First-principles data

CrIr₃ intermetallic (P6₃/mmc), neutral missing Cr atom, periodic cell with 24 atoms; r²SCAN (remark: doubtful); net μ_spin per cell 4.514 μB
potassium barium niobium oxide (KBa₃Nb₄O₁₂) (P4/mmm), neutral Nb self-interstitial, 40-atom cell, chemical potentials of the pure elements; vdW-DF-cx (remark: doubtful: it includes the strain energy of another functional's geometry); E_f 6.54 eV
CoPtZn₂ intermetallic (Fm-3m), (1 1 0)-oriented surface, d_slab = 8.3 Å; r²SCAN (remark: doubtful); spin polarisation of the electronic states near the Fermi level -27.62 %
As₂BaO₁₁Ta₂ (R-3m), Nb substituting for Ta, with 25% niobium; HSE; theoretical maximum gap around the Fermi energy 4.011 eV; theoretical energy separation between the highest filled and lowest empty states 4.011 eV